Computed values

compound & case & theory & remark & vacuum level (VL) shift due to the adsorbate, referenced to the adsorbate-free surface [eV] \\
\hline
SiO$_2$(101) (α-cristobalite, single SiOH: 4.9 nm⁻²) & adsorbed product of the step O-Hf(NEtMe)3* → O-Hf(NEtMe)(NMeCHMe)* + HNEtMe (earlier: Hf(NEtMe)4 binds at O-H and loses NEtMe as HNEtMe), coverage 0.61 per nm² & r²SCAN on r²SCAN+rVV10 geometries & the product may have lower forms & -0.11 \\
bare, unpassivated ($\bar{1}$11) surface of the monoclinic polymorph of HfO$_2$ & intact adsorbed SiMe3(NMe2), coverage 0.76 per nm² & r²SCAN on r²SCAN+rVV10 geometries & - & -0.85 \\
bare a-Al$_2$O$_3$ & reacted HfCl4 (split into Cl3Hf (on Al and O) and Cl (on Al)), coverage 0.90 per nm² & r²SCAN on r²SCAN+rVV10 geometries & one small patch, and a learned potential made the glass; other products may be lower & -0.02 \\